Calculated properties

crystal	space group	theory	result
ZrTaOs	#129	r2SCAN	compression modulus 195 GPa
(110)-oriented Ti6In2O surface	#12	r2SCAN	surface formation energy 1.70 J m-2
Sc3Bi2Te	#12	r²SCAN+rVV10	heat of formation -1.02 eV per atom
PbSc2Te4	#12	r²SCAN+rVV10	density 5.87 g/cm^3; energy above the convex hull of competing phases 35 meV per atom; cohesive energy (E_coh) 4.21 eV per atom